wurtzite AlN in P6_3mc, hafnium-magnesium pair (Hf_Al–Mg_Al), charge -1, spin 1/2, about Cs symmetry, nucleus: Al with 4 N at 1.87 to 1.90 Å, 5.27 Å from the atom with the most spin by PBEsol on HSE06 geometries → quadrupole coupling eQVzz/h of ²⁷Al 2.04 MHz, net spin on the atom (in its Voronoi cell) 0.010 electrons
copper iodide (CuI) in F-43m, in tension along [100], other stresses relaxed by DFT (PBEsol) → true tensile stress (at 15% tensile strain) 5.05 GPa, true tensile stress (at 17.5% tensile strain) 6.00 GPa, true tensile stress (at 20% tensile strain) 6.94 GPa, true tensile stress (at 22.5% tensile strain) 7.90 GPa, true tensile stress (at 25% tensile strain) 8.82 GPa, true tensile stress (at 27.5% tensile strain) 9.71 GPa